crystal  case  method  remark  standard-state reduction potential referenced to SHE [V]
single-electron reduction of the [TiF(H₂O)₅]³⁺ complex to [TiF(H₂O)₅]²⁺ in water  -  ωB97M-V/C-PCM//B3LYP-D4 with no outer waters and a literature proton hydration energy  the same calculation in ωB97M-V/SMD missed its lab check  2.58
[Co(C₅H₇O₂)(H₂O)₄]²⁺/[Co(C₅H₇O₂)(H₂O)₄]⁺ couple in aqueous solution  ligand, in any protonation state: acetylacetonate  ωB97M-V/SMD//B3LYP-D4 with 12 explicit outer waters  the method's mean absolute error on like measurements is 0.19 V  1.23
the aqueous half-reaction [WO2F2(H2O)2] + H⁺ + e⁻ ⇌ [WOF2(OH)(H2O)2]  -  PBE0-D3(BJ)/SMD//B3LYP-D4 with no outer waters  the same calculation in ωB97M-V/SMD missed its lab check; the method's mean absolute error on like measurements is 0.38 V  -0.54
the aqueous half-reaction [Cu(C2H3O3)(H2O)4]⁺ + e⁻ ⇌ [Cu(C2H3O3)(H2O)] + 3 H2O  ligand, in any protonation state: glycolate  ωB97M-V/C-PCM//B3LYP-D4 with no outer waters and a literature proton hydration energy  the same calculation in ωB97M-V/SMD missed its lab check  0.58